| Crystal | System | Functional | Remark | Forward activation energy [eV] |
|---|---|---|---|---|
| trivalent Si center back-bonded to two N atoms and one O atom near the Si(001)/Si₂N₂O interface | 3.4 Å into the amorphous Si2N2O from interface 2, total charge 0, reaction: Si-F + H2O → Si-OH + HF | r2SCAN meta-GGA | one path at one site in one model; not checked against measurements | 1.50 |